Crystal; Space group; Theory; Remark; Result
Ag6 Se8 Ta1 V1; P-4m2; r2SCAN and r2SCAN+rVV10; -; "electronic permittivity 5.68; ionic permittivity 0.47; refractive index 2.38; birefringence 0.000; reflectance below the gap 0.167; electronic polarisability 66.6 Å³ per formula unit"
Cs1 S2 Sm1; R-3m; DFT-HSE06; -; "electronic permittivity 4.51; refractive index 2.12; birefringence 0.137; reflectance below the gap 0.129; electronic polarisability 15.4 Å³ per formula unit"
La2 S6 Sc1 Y1; P21/c; DFT-HSE06; -; "electronic permittivity 6.19; refractive index 2.49; birefringence 0.056; reflectance below the gap 0.182; electronic polarisability 36.5 Å³ per formula unit"
BaMn2(P2O7)2; P-1; r2SCAN+U and HSE06; -; "electronic permittivity 2.91; ionic permittivity 4.54; refractive index 1.70; birefringence 0.143; reflectance below the gap 0.068; electronic polarisability 26.2 Å³ per formula unit"
O6 Sr1 W2; C2/m; r2SCAN+U and HSE06; -; "electronic permittivity 4.29; ionic permittivity 9.19; refractive index 2.07; birefringence 0.553; reflectance below the gap 0.122; electronic polarisability 16.2 Å³ per formula unit"
Al4 Co1 O8 Zn1; F-43m; DFT-HSE06; -; "electronic permittivity 3.23; refractive index 1.80; birefringence 0.000; reflectance below the gap 0.081; electronic polarisability 13.5 Å³ per formula unit"
Ba1 Sr3 Te4; Pm-3m; r2SCAN and r2SCAN+rVV10; -; "electronic permittivity 5.38; ionic permittivity 5.45; refractive index 2.32; birefringence 0.000; reflectance below the gap 0.158; electronic polarisability 43.9 Å³ per formula unit"
CuSeO3; P-1; r2SCAN and HSE06; -; "electronic permittivity 3.56; ionic permittivity 2.98; refractive index 1.89; birefringence 0.179; reflectance below the gap 0.094; electronic polarisability 7.44 Å³ per formula unit"
NiMn2O8; P-3; r2SCAN+U+rVV10 and HSE06; -; "electronic permittivity 4.31; ionic permittivity 1.29; refractive index 2.08; birefringence 0.116; reflectance below the gap 0.122; electronic polarisability 17.9 Å³ per formula unit"
Al2 B2 O7 Sn1; R32; DFT-r2SCAN; -; "electronic permittivity 2.89; ionic permittivity 7.65; refractive index 1.70; birefringence 0.134; reflectance below the gap 0.067; electronic polarisability 15.4 Å³ per formula unit"
olivine-type lithium magnesium phosphate; -; DFT-HSE06; -; "electronic permittivity 2.55; refractive index 1.60; birefringence 0.019; reflectance below the gap 0.053; electronic polarisability 5.66 Å³ per formula unit"
Au1 K1 O8 S2; C2/c; DFT-HSE06; -; "electronic permittivity 2.96; refractive index 1.72; birefringence 0.404; reflectance below the gap 0.070; electronic polarisability 15.9 Å³ per formula unit"
BiMoO4F; C2/m; DFT-r2SCAN; -; "electronic permittivity 3.70; ionic permittivity 14.9; refractive index 1.92; birefringence 0.086; reflectance below the gap 0.100; electronic polarisability 14.0 Å³ per formula unit"
Ag1 Se1 Te1 Y1; P21; r2SCAN and r2SCAN+rVV10; -; "electronic permittivity 8.98; ionic permittivity 8.49; refractive index 3.00; birefringence 0.139; reflectance below the gap 0.249; electronic polarisability 18.5 Å³ per formula unit"
KLaGeSe4; P21; DFT-HSE06; -; "electronic permittivity 5.14; refractive index 2.27; birefringence 0.296; reflectance below the gap 0.150; electronic polarisability 28.5 Å³ per formula unit"
Bi2SnO5; Pnma; DFT-r2SCAN; has imaginary modes; "electronic permittivity 5.38; refractive index 2.32; birefringence 0.249; reflectance below the gap 0.158; electronic polarisability 17.3 Å³ per formula unit; highest polar longitudinal frequency 762 cm-1"
Na5 O5 Ta1; C2/c; DFT-r2SCAN; -; "electronic permittivity 2.76; ionic permittivity 4.25; refractive index 1.66; birefringence 0.084; reflectance below the gap 0.062; electronic polarisability 13.5 Å³ per formula unit"
Al3AsSe3; Cm; r2SCAN and r2SCAN+rVV10; -; "electronic permittivity 6.07; ionic permittivity 2.58; refractive index 2.46; birefringence 0.026; reflectance below the gap 0.178; electronic polarisability 25.4 Å³ per formula unit"
O4 W1 Zr1; I41/amd; DFT-HSE06; -; "electronic permittivity 5.42; refractive index 2.33; birefringence 0.017; reflectance below the gap 0.159; electronic polarisability 9.03 Å³ per formula unit"
Mg3Cr2Si3O12 garnet; -; DFT-HSE06; -; "electronic permittivity 3.32; refractive index 1.82; birefringence 0.000; reflectance below the gap 0.085; electronic polarisability 20.4 Å³ per formula unit"
Ag1 P1 Si1; R3m; DFT-r2SCAN; -; "electronic permittivity 11.8; ionic permittivity 0.63; refractive index 3.44; birefringence 0.139; reflectance below the gap 0.302; electronic polarisability 11.6 Å³ per formula unit"
Au1 Ba1 Bi1 Ca1; F-43m; DFT-HSE06; -; "electronic permittivity 22.7; refractive index 4.77; birefringence 0.000; reflectance below the gap 0.427; electronic polarisability 26.3 Å³ per formula unit"
Ca1 O3 P1; P21/c; DFT-HSE06; -; "electronic permittivity 2.48; refractive index 1.57; birefringence 0.086; reflectance below the gap 0.050; electronic polarisability 6.05 Å³ per formula unit"
(NH4)2Cu(PO3F)2·2H2O; C2/m; r2SCAN+rVV10 and HSE06; has imaginary modes; "electronic permittivity 2.35; refractive index 1.53; birefringence 0.072; reflectance below the gap 0.044; electronic polarisability 17.1 Å³ per formula unit; highest polar longitudinal frequency 3604 cm-1"